With LDA, we obtain for Hf2SiN in Immm, #71 a calculated Eg of 0.00 eV.
Calculations on Zn4HfSn3O12 in P-1 with HSE06 yield a calculated Eg of 3.59 eV.
Calculations on Si4C3Ge in P-43m, #215 (-0.5% biaxial strain in the (001) plane) with PBEsol yield a calculated Eg of 0.00 eV.
Calculations on ordered KIn0.5Ga0.5H2 in Amm2, #38 with HISS yield a calculated Eg of 1.93 eV.
With HSE06, we obtain for CaB2ZrS3O3 in P1, #1 a calculated Eg of 3.30 eV.
With HSE06, we obtain for Mg2AlNO2 in Cmc21, #36 a calculated Eg of 4.32 eV.
Calculations on BaCN2 (barium carbodiimide) in R-3m, #166 (+0.5% biaxial strain in the (0001) plane) with evGW0@r2SCAN yield a calculated Eg of 4.58 eV.
Calculations on MnFe2Ru in I4/mmm with PBEsol yield a calculated Eg of 0.00 eV.
Calculations on In3P2As in Cm, #8 with r2SCAN yield a calculated Eg of 0.64 eV.
Calculations on ordered In0.5Ga0.5S0.75Te0.25 in Cm, #8 with HSE06+D3(BJ) yield a calculated Eg of 1.57 eV.
With PBEsol, we obtain for LaCu2Ni3 in P6/mmm, #191 a calculated Eg of 0.00 eV. In experiments on it, the band gap is 0 eV (Haucke compound, a metal, no gap).
With HSE12s, we obtain for CaZrCo2 in P4/mmm, #123 a calculated Eg of 0.00 eV.
Calculations on K2HgSe2 in I4/mmm with evGW@r2SCAN yield a calculated Eg of 3.95 eV.
With PBEsol+DMFT, we obtain for LiRh2Ge in Fm-3m, #225 a calculated Eg of 0.00 eV.
With mBJ, we obtain for AlBiO4 in Cmmm, #65 a calculated Eg of 1.01 eV.
With HSE06, we obtain for ordered Mg0.5Hg0.5S in R3m, #160 a calculated Eg of 1.72 eV.
With PBEsol+SOC, we obtain for Cu2CdSiTe4 in I-42m (on the lattice of Cu2ZnSiTe4) a calculated Eg of 0.31 eV.
Calculations on ordered CdS0.6Se0.4 in I-4m2, #119 (+2% uniaxial strain along [001], other dimensions held) with TPSS yield a calculated Eg of 0.92 eV.
Calculations on ordered Mg0.5Cd0.5S in Pmmn, #59 with r2SCAN yield a calculated Eg of 1.74 eV.
With r2SCAN, we obtain for IrGe in P63/mmc (on the lattice of IrSn) a calculated Eg of 0.00 eV. When unstrained IrGe (B13, MnP type, Pnma) is measured, the band gap is 0 eV (a metal, no gap).
Calculations on Cu2Au2Ag in C2/c (-0.75% biaxial strain in the (001) plane) with PBEsol yield a calculated Eg of 0.00 eV.
With HISS, we obtain for Mn3ReGa4Si4 in I4mm, #107 a calculated Eg of 2.03 eV.
Calculations on ordered In0.5Ga0.5Se in P3m1, #156 (at 0.5 GPa) with vdW-DF3-opt1 yield a calculated Eg of 0.23 eV.
With TM, we obtain for HfPtS2Se2 in C2/m, #12 a calculated Eg of 0.29 eV.